Calculated properties

With DFT-HSE06, we obtain for Sn on La's site in hexagonal La2O3 [P-3m1] (charge -2, spin 1/2, about C1 symmetry, nucleus: La with 7 O at 2.34 to 3.05 Å, 3.67 Å from the atom with the most spin) (remark: this charge is never the stable one; the isotropic part lacks core polarization) a ¹³⁹La Fermi contact hyperfine coupling of 23.6 MHz and an anisotropic ¹³⁹La hyperfine coupling constant b (A∥ = a + 2b) of 4.64 MHz. Calculations on a palladium-on-gallium substitution in hexagonal gallium nitride (defect conc. 1E20/cm³, zero charge, 3 unpaired e⁻, directional avg.) with r²SCAN + T-matrix and Boltzmann transport (remark: this method missed its lab check; leaves out scattering by the defect's spin or reorientation) yield a phonon thermal conductivity degradation (T = 300 K) of 49 % and a defect contribution to the thermal resistivity at 300 K of 4.0 m K/kW.